Simulation summary

According to HISS, ordered Ba0.375Sr0.625Ge2 [Pm] (remark: doubtful: the cells may differ in a second way, such as a distortion that only some of them made, so their differences needn't come from the stated change) has a calculated band gap of 0.80 eV.

According to DD-r²SCANH, MgV2O6 (magnesium metavanadate) [C2/m] (remark: doubtful: the cells may differ in a second way, such as a distortion that only some of them made, so their differences needn't come from the stated change) has a calculated band gap of 5.02 eV.